MEAM (force field) predicts that Fe5Co2MnNi2 (P4/mmm) (-2% uniaxial strain along [100]) has an E_strained − E_unstrained of 0.824 meV per atom and a uniaxial stress σ (positive in tension) of -1.165 GPa.

PBE predicts that Mg3SnSi2N6 (No. 157) (+2% biaxial strain in the (11-20) plane) has an E_strained − E_unstrained of 7.811 meV per atom and a ⟨σ_∥⟩ (tension positive) of 5.182 GPa.

EAM (force field) predicts that NiCu4 (No. 12) (-1.5% biaxial strain in the (001) plane) has an E_strained − E_unstrained of 3.449 meV per atom and a ⟨σ_∥⟩ (tension positive) of -3.263 GPa.

PET-OMAD-S (machine-learned potential) predicts that Hf4ZnSi (I422) (+2% uniaxial strain along [110], other dimensions held) has an E_strained − E_unstrained of 4.203 meV per atom and a uniaxial stress σ (positive in tension) of 3.566 GPa.